Simulation summary

## anatase (titanium dioxide), nitrogen-nitrogen pair (N_O–N_O), charge +1, spin 1/2, about Cs symmetry, nucleus: Ti with 4 O at 1.84 to 1.93 Å and 2 N at 1.90 to 2.23 Å, 2.23 Å from the atom with the most spin
HSE06 results
remark: hardly checked against measurements for such a metal; this charge is never the stable one; the orbital term is left out, and may be large
⁴⁷Ti anisotropic hyperfine coupling b (A∥ = a + 2b): 0.40 MHz

## gaseous Ru(EtCp)2, name: bis(ethylcyclopentadienyl)ruthenium
binary-encounter-Bethe (BEB) theory on G0W0 levels//ωB97X-D3(BJ) results
remark: not checked against measurements
total electron impact ionisation cross-section at 50 eV: 42.5 Å²
total electron impact ionisation cross-section at 70 eV: 44.3 Å²
total electron impact ionisation cross-section at 100 eV: 42.7 Å²
total electron impact ionisation cross-section at 200 eV: 33.5 Å²
total electron impact ionisation cross-section at 500 eV: 19.5 Å²
total electron impact ionisation cross-section at 1000 eV: 11.8 Å²

## 4H-SiC(000-1), with one H on each top C atom, after adsorbing 3.1 HF per nm², 0.98 nm² cell
r²SCAN+rVV10 results
remark: a rebuilt layer, which a real surface needn't reach; from a provisional projection; on the hexagonally stacked one of this polytype's two terraces
initial mean ICOHP of the Si–C back bonds that survive modification, for surface Si that ends up lifted and bonded to 3 added F: -7.27 eV
mean ICOHP of unbroken Si–C backbonds after surface modification (lifted surface Si bound to 3 added F): -8.11 eV

## reaction cod* + O* → cyclo[CH2CH2CHCHCH2CHCHCH]* + OH* on Rh(100), cod: 1,5-cyclooctadiene
harmonic transition-state theory on optB88-vdW//rev-vdW-DF2 results
remark: the same calculation in rev-vdW-DF2 missed its lab check on barriers; a lower path, on which other bonds change too, may exist
log10 of the forward rate constant in s⁻¹ at 200 °C, per site at unit coverages: 1.6
log10 of the forward rate constant in s⁻¹ at 300 °C, per site at unit coverages: 3.6
log10 of the forward rate constant in s⁻¹ at 400 °C, per site at unit coverages: 5.0
log₁₀(k_−1/s⁻¹), reverse step, per site with θ = 1 for each reacting adsorbate, T = 300 °C: -0.7

## GeS2 (amorphous), reaction S-S + CH3OH → S-OCH3 + H-S of one molecule with one S-S bond, at one typical 2.05 Å bond, attacked S bonded to 1 S and 1 Ge, leaving S bonded to 1 S and 1 Ge at 93° to the bond
r²SCAN+rVV10 results
remark: a learned potential made the glass
ZPE(pre-reaction complex) − ZPE(free molecule) − ZPE(empty glass): 0.06 eV
ΔZPE of reaction (vs. free molecule + bare glass): -0.03 eV

## NO at the θ-TaN(0001) surface, fully NH-terminated on the next N sites, adsorbed as the whole molecule, 1.12 per square nanometre
vdW-DF2 results
remark: not checked against measurements; an idealized termination; a bond of the surface opens
electronic adsorption energy ΔE_ads, exothermic negative: 0.03 eV

## gaseous ZrCl2(OtBu), name: (tert-butoxo)dichlorozirconium
G0W0@ωB97X-D3(BJ)//ωB97X-D3(BJ) results
remark: not checked against measurements
electron binding energy of occupied level 1, numbered downward from the highest with degenerate levels taken together: 7.3 eV
electron binding energy of occupied level 2, numbered downward from the highest with degenerate levels taken together: 11.1 eV
electron binding energy of occupied level 3, numbered downward from the highest with degenerate levels taken together: 11.3 eV
electron binding energy of occupied level 4, numbered downward from the highest with degenerate levels taken together: 11.7 eV
electron binding energy of occupied level 5, numbered downward from the highest with degenerate levels taken together: 11.8 eV
electron binding energy of occupied level 6, numbered downward from the highest with degenerate levels taken together: 12.5 eV

## Al,Ta-codoped polar orthorhombic Hf0.5Zr0.5O2 (Pca2₁) with 6.25% Al and 6.25% Ta on the cation sites, (001) epitaxial film, biaxial strain of -2%, alloy modelled by one Hf14Zr14Al2Ta2O64 SQS, spatially uniform switching where the spacer layers turn polar and the polar layers turn into spacers
HSE06 on r²SCAN+rVV10 geometries results
remark: not checked against measurements
energy barrier to polarisation reversal, ΔE_b: 67.2 meV per formula unit

## α-quartz silica [#154], sulfur-tin pair (S_O–Sn_Si), charge +1, spin 1/2, about C1 symmetry, nucleus: O with 2 Si at 1.58 to 1.63 Å, 3.01 Å from the atom with the most spin
HSE06 results
p-projected spin magnetization within the atom's PAW sphere: 0.024 electrons

## ferroelectric orthorhombic Hf0.5Zr0.5O2 (space group Pca21) with 3.12% of the anion sites occupied by N and 3.12% by F, zero pressure, single Hf16Zr16O60N2F2 SQS realization, uniform (no nucleation or domain walls) switching via Pbcm with through-plane O displacement past the cations
r2SCAN results
remark: the same calculation in r2SCAN+rVV10 missed its lab check; real films switch at far lower fields
intrinsic coercive field from the maximum slope of the switching path, forward: 18.0 MV/cm
E_c,int from the path's maximum slope, backward direction: 17.5 MV/cm

## hexagonal lanthana [#164], carbon-on-oxygen substitution (C_O), total spin moment of 1 μB in the -1 charge state and 0 μB in the -2 charge state
HISS results
remark: such values missed their lab check
energy released on relaxing charge state -1 from the equilibrium geometry of charge state -2 to its own: 0.76 eV
Huang–Rhys factor in charge state -1, starting from the geometry of charge state -2: 21
effective phonon energy ħΩ in charge state -1, along the -1/-2 configuration coordinate: 28 meV
energy released on relaxing charge state -2 from the equilibrium geometry of charge state -1 to its own: 0.76 eV
Huang–Rhys factor in charge state -2, starting from the geometry of charge state -1: 21
effective phonon energy ħΩ in charge state -2, along the -1/-2 configuration coordinate: 28 meV

## Hf0.5Zr0.5O2 (polar orthorhombic Pca2₁) doped with Sc on 12.5% of the cation sublattice and charge-balanced by vacancies on 3.12% of O sites, ε = +2% (biaxial), (111) film, Hf14Zr14Sc4O62 SQS supercell, uniform P reversal along the tetragonal-mediated path
HSE06 on r²SCAN+rVV10 geometries results
remark: not checked against measurements; the polar phase is strongly distorted
energy barrier to polarisation reversal, ΔE_b: 14.5 meV per formula unit

## Y_Cu in a-Cu50Ta50, site-averaged
RPBE on r²SCAN geometries results
remark: not checked against measurements; a learned potential made the glass; some hops differ from the host atom's; only 2 sites gave a value; sites were chosen for an easy hop of the host's atom
binding energy of the solute–V_Cu pair at neighbouring sites (positive = bound): 0.88 eV

## θ-Al2O3 [C2/m], Hf on Al's site next to Mg on Al's site, charge +1, spin 1/2, on the Al site with 6 O at a mean 1.93 Å and the Al site with 6 O at a mean 1.93 Å, about C1 symmetry, nucleus: Hf with 6 O at 1.96 to 2.16 Å, part of the defect, 4.69 Å from the atom with the most spin
HSE06 results
remark: HSE06, which gave the structure, may spread the hole too far
atomic spin population (Voronoi partitioning): 0.000 electrons

## diffusion of the pair of substitutional S and a vacancy on Si sites along the coincidence interface of tetragonal MoSi2(110) with Ti-terminated TiN(111), 4:9 lattice match, 0.1° rotation, strains of 0.9% and 0.6% in TiN
PBEsol results
remark: the same calculation in r2SCAN missed its lab check; an idealized interface
segregation energy of the defect from the MoSi2 lattice interior (negative = trapped at the boundary): -1.73 eV

## amorphous In-Ga-Zn oxide (In:Ga:Zn = 5:1:6), In atom (bonded to 5 O; 3.45 Å from the defect) at an O vacancy (charge 0; the missing O was bonded to 3 In; nearest metals In at 1.5 Å, In at 2.2 Å, In at 2.6 Å, In at 3.5 Å and Zn at 3.5 Å)
r2SCAN results
remark: not checked against measurements; a learned potential made the glass; includes a lasting rearrangement of the glass; with the core hole its sign may differ
initial-state In 1s core-level binding energy shift relative to the In average in the defect-free film: 0.13 eV
In 1s binding energy shift without final-state effects, relative to the same atom in the absence of the defect: 0.02 eV

## amorphous oxide of In and Zn in the atomic ratio 2:1, Zn atom (bonded to 4 O; 3.92 Å from the defect) at interstitial H (charge +1; as a hydroxyl; nearest metals Zn at 2.4 Å, Zn at 2.5 Å, Zn at 2.5 Å, In at 2.8 Å and Zn at 2.9 Å)
r2SCAN results
remark: not checked against measurements; a learned potential made the glass; without the cell's charged background, about 0.2 eV higher per unit of positive charge; with the core hole its sign may differ
initial-state Zn 1s core-level binding energy shift relative to the Zn average in the defect-free film: 0.00 eV
Zn 1s binding energy shift without final-state effects, relative to the same atom in the absence of the defect: 0.15 eV

## trimolybdenum silicide (Mo3Si) [#223], helium hopping between interstitial positions
r²SCAN + harmonic transition-state theory results
remark: not checked against measurements; most of the impurity would be trapped at vacancies, so a measured diffusivity would be lower
base-10 logarithm of the diffusivity D (m²/s) at 100 °C: -10.1
base-10 logarithm of the diffusivity D (m²/s) at 400 °C: -8.5
base-10 logarithm of the diffusivity D (m²/s) at 800 °C: -7.8
activation energy for diffusion from the Arrhenius slope at 400 °C: 0.25 eV
common logarithm of the diffusion frequency factor D₀ in m²/s at 400 °C: -6.6

## Co(iPr-dad)2 adsorbed on Co/Si-terminated CoSi2(110), iPr-dad: 1,4-diisopropyl-1,4-diazabutadiene
optB88-vdW//rev-vdW-DF2 results
remark: the same calculation in rev-vdW-DF2 missed its lab check on binding energies
ΔG_ads (harmonic approximation, 200 °C, 10 Pa): -0.20 eV
ΔG_ads (harmonic approximation, 300 °C, 10 Pa): 0.14 eV
ΔG_ads (harmonic approximation, 400 °C, 10 Pa): 0.48 eV

## slab model of the tetragonal HfO2 (110) surface (P42/nmc, free-standing, 2 cation layers), hkl for a 3.6 × 3.6 × 5.2 Å cell, adsorbate-free, in-plane cell optimized, areas quoted as cleaved
r²SCAN+rVV10 results
remark: not checked against measurements; the film left that phase as it relaxed, and what it became depends on the search
interlayer spacing between cation layers 1 and 2 (numbered from the surface, averaged over both faces): 2.390 Å

## amorphous ZrO2 on amorphous SiO2, Si atom (bonded to 3 O at 1.54 to 1.56 Å; 2.2 Å from the defect's centre; 3.6 Å into the amorphous SiO2 from the interface) at an O vacancy (charge +2; 3.1 Å into the amorphous SiO2 from the interface) in a stack
r²SCAN ΔSCF on HSE06 geometries results
remark: atoms' shifts narrowly missed their lab check; one small model of the interface; a final state kept from drawing electrons into an empty level; the frozen core made Si's shifts 12% too large in test molecules
ΔBE (Si 2p, same atom, with defect minus without): 1.87 eV

## zinc-blende indium phosphide, nitrogen-phosphorus pair (N_P–P_In), charge +1, spin 1/2, about C3v symmetry, nucleus: P with 3 P at 2.26 Å, part of the defect, 3.23 Å from the atom with the most spin
HSE06 results
remark: this charge is never the stable one; the isotropic part lacks core polarization
isotropic hfcc a(³¹P): 372 MHz
axial hyperfine parameter b of phosphorus-31 (with A∥ = a + 2b): 16.2 MHz

## wurtzite gallium nitride, boron-lithium pair (B_Ga–Li_Ga), charge -1, spin 1/2, about C1 symmetry, nucleus: Ga with 4 N at 1.92 to 2.02 Å, 2.02 Å from the atom with the most spin
r²SCAN on HSE06 geometries results
⁶⁹Ga quadrupolar coupling constant C_Q: 18.7 MHz
atomic spin population (Voronoi partitioning): -0.007 electrons

## nickel monosilicide (NiSi) [#62], Pt-C complex (substitutional Pt and off-center substitutional C on two Ni sites), MnP prototype, 96 sites in the supercell, d = 3.28 Å, site distance 2.65 Å, common host neighbours: 1, 4 Si + 1 Ni around C
RPBE on rescaled r²SCAN geometries results
remark: not checked against measurements; may include binding to the vacancy beside C; the interaction reaches far, so further shells and periodic images may matter
binding energy E_b (positive values indicate an attractive interaction): 0.260 eV